Calculated properties

compound & symmetry & method & enthalpy of formation [eV per atom] \\
\hline
RuZnY₂O₆ & P2₁/m, #11 & HSE06 & -2.48 \\